Computed values

formula	case	theory	Bader charge on the reacting Cu atom in the transition state [e]	Bader charge on the reacting C atom in the transition state [e]	Bader charge on the reacting S atom in the transition state [e]
bare Cu(111)	reaction BuSH → SH* + C4H9* (BuSH = butanethiol), 0.88 nm² cell	r2SCAN+rVV10	0.12	-0.06	-0.32